HSEsol gives the Co-Ni-Fe compound Co3NiFe4 in No. 229 a near-Fermi-level density of states (DOS, window half-width ≈ 0.2 eV) of 0.276 states/eV per atom, a spin polarization near the Fermi level of -37.69 % and a largest local magnetic moment (spin contribution) of 3.443 μ_B.